Calculated properties

When La3Al (P63/mmc) is measured, the density is 5.971 g/cm³ (hexagonal, X-ray density). r2SCAN meta-GGA predicts that Ni3Sn-type La3Al in P63/mmc has a mass density of 5.95 g/cc, an energy relative to competing phases of -26 meV per atom, a cohesive energy of 4.11 eV atom⁻¹ and a D(EF) of 1.15 per eV per atom.
r2SCAN meta-GGA gives Fe₃W₂P in No. 194 a mass density of 12.59 g/cc, an energy relative to competing phases of 71 meV per atom, a cohesive energy of 5.66 eV atom⁻¹ and a D(EF) of 0.40 per eV per atom.